Simulation summary

Calculations on the (001) surface of Sr2SnS3 in C2/c (7.9 Å film) with GGA-PBEsol yield an electron affinity χ of 1.72 eV. With PBEsol+D3(BJ), we obtain for the trigonal potassium hexahydridosilicate(11-20) surface (10.6 Å slab) an electron affinity χ of 2.34 eV. With WC, we obtain for the point defect Cl_S in a sheet of SrS2O6 (strontium dithionate) (7.14% Cl-doped) an electron affinity χ of 4.77 eV. With r²SCAN, we obtain for the orthorhombic ordered Ga0.5Al0.5N(1 0 0) surface in Pca21 (10.9 Å slab) an electron affinity χ of 3.26 eV. Calculations on the orthorhombic ordered Cd0.5Hg0.5Te(1 0 0) surface in Pnma (11.6 Å slab) with GGA-PBEsol yield an electron affinity χ of 4.29 eV. With GGA-PBEsol, we obtain for a (001) film of CaMgF4 (about 8 Å thick (on the ordered crystal's own axes)) an electron affinity χ of 1.44 eV. With HSE, we obtain for a (010)-oriented slab of Fe2O7PV (~8 Å thick ({11-20} of the parent hexagonal lattice)) (remark: doubtful: this k-mesh is coarse for a metal) an electron affinity χ of 4.05 eV. Calculations on the orthorhombic In3P2Sb(1 1 0) surface in Cmc21 (4.2 Å slab) with HISS+SOC yield an electron affinity χ of 3.29 eV. Calculations on the monoclinic Ag2BaS2SiTe2(1 0 0) surface in C2 (7.1 Å slab) with r²SCAN yield an electron affinity χ of 3.38 eV. With N12-SX, we obtain for the (110) surface of HgZnSe2 in I-42d (6.3 Å film) an electron affinity χ of 3.80 eV. With HSE06+D3(BJ), we obtain for an ultrathin sheet of monoclinic S2Se4Zr3 in C2/m (2-layer stack) an electron affinity χ of 5.07 eV. Calculations on the (1 1 0) face of tetragonal RbAlO2 (rubidium aluminate) in I-42d (15.8 Å slab) with HSE12s yield an electron affinity χ of 1.20 eV. With r²SCAN, we obtain for the monoclinic MgPb4S4Se(1 0 0) surface in C2/m (11.8 Å slab) an electron affinity χ of 3.03 eV. With SCAN+rVV10, we obtain for the (11-20) surface of MgPbSnS3 in P3m1 (5.9 Å film) an electron affinity χ of 4.04 eV. Calculations on the (11-20) surface of BaBePH in P3m1 (17.9 Å film) with vdW-DF3-opt1 yield an electron affinity χ of 2.45 eV. With HISS, we obtain for the hexagonal BrHOSr(11-20) surface in P63mc (10.4 Å slab) an electron affinity χ of 1.40 eV. With rev-vdW-DF2, we obtain for an ultrathin sheet of rhombohedral CCl2Lu2 in R-3m (1L) an electron affinity χ of 4.95 eV. With r²SCAN, we obtain for the orthorhombic Fe2HfO6Pb(0 1 0) surface in Pmn21 (11.1 Å slab) (remark: not the ground state) an electron affinity χ of 4.73 eV. With HISS, we obtain for the tetragonal Cu2F8Zr(1 0 1) surface in I422 (9.4 Å slab) an electron affinity χ of 5.29 eV. With GGA-PBEsol, we obtain for the rhombohedral ordered Cd0.25Zn0.75S(11-20) surface in R3m (7.7 Å slab) an electron affinity χ of 3.85 eV. With rMS-RPBEl, we obtain for the rhombohedral Br6SnZr(11-20) surface in R-3 (6.8 Å slab) an electron affinity χ of 3.85 eV. Calculations on the (010) surface of GdF3 in Pnma (10.4 Å film) with HSE yield an electron affinity χ of 1.54 eV. Calculations on the point defect Br_I in a sheet of I2S2Zr (site fraction 1/12) with HSE yield an electron affinity χ of 4.35 eV. With r2SCAN+SOC, we obtain for the (0 0 1) face of monoclinic AmI2 (americium(II) iodide) in P21/c (7.6 Å slab) an electron affinity χ of 3.85 eV. Calculations on the (11-20) surface of MgSn4Te5 in R-3m (8.8 Å film) with GGA-PBEsol yield an electron affinity χ of 3.89 eV. With GGA-PBEsol, we obtain for a (001) film of Sr2Sn (about 10 Å thick, with Eu for the outermost Sr) an electron affinity χ of 2.51 eV. With DFT-LDA, we obtain for the (0 0 1) face of monoclinic CaV2O6 (calcium metavanadate) in C2/c (11.1 Å slab) an electron affinity χ of 4.56 eV. Calculations on the rhombohedral CdMgSTe(11-20) surface in R3m (10.8 Å slab) with r²SCAN yield an electron affinity χ of 3.68 eV. Calculations on the point defect In_Ga in a sheet of BGaNP (site fraction 1/8) with HISS yield an electron affinity χ of 3.57 eV. With r2SCAN+D3(BJ), we obtain for an ultrathin sheet of monoclinic Sb2Se3 (antimony triselenide) in P21/c (1L) an electron affinity χ of 3.66 eV. As measured, Sb2Se3 (Pnma) has an electron affinity of 4.15 eV. With r²SCAN, we obtain for the monoclinic Cu2Na2S4Zr(0 1 0) surface in C2/m (7.4 Å slab) an electron affinity χ of 3.33 eV. Calculations on the trigonal Br6CsSbSn(11-20) surface in P312 (7.4 Å slab) with vdW-DF-cx yield an electron affinity χ of 3.60 eV.